Computed values

NiRu5Ga6 [Immm]; r²SCAN; Ga 4p electron count per atom (filled states): 2.0; DOS-weighted average of E − E_F over occupied Ga 4p states: -4.07 eV
Cu2PtSn [Pmmn]; r²SCAN; ρλ along the worst axis: 11.0 ×10⁻¹⁶ Ω m²
Cs4BaF6 [R-3c]; r²SCAN; electron eff. mass (ab plane): 0.49 m₀; electron effective mass m_e* along the c direction: 0.57 m₀
MgAu3Zn3 [R-3]; r²SCAN; mean Bader effective charge Q_B of Mg: 1.61 e; mean Bader effective charge Q_B of Au: -0.94 e; mean Bader effective charge Q_B of Zn: 0.40 e
Zr2Ni7 [C2/m]; r²SCAN; avg. Bader vol. (Zr): 12.9 Å3; avg. Bader vol. (Ni): 12.6 Å3
NaSbP2S6 [P21/c]; r²SCAN; magnitude of C_Q(Sb): 148 MHz; maximum antimony nuclear quadrupole resonance (NQR) frequency: 44.3 MHz
Tl2MnF5 [P4/mmm]; r²SCAN+U; m_h* (∥ c): 0.97 m₀
Y8Co [P-62m]; r²SCAN; yttrium 4d density of states at the Fermi energy per eV per yttrium atom: 0.62; cobalt 3d density of states at the Fermi energy per eV per cobalt atom: 0.33